Q: What does DFT (PBEsol) give for monoclinic AlGa2InP4 (space group Cm, #8)?
A: The formation energy is -0.37 eV per atom.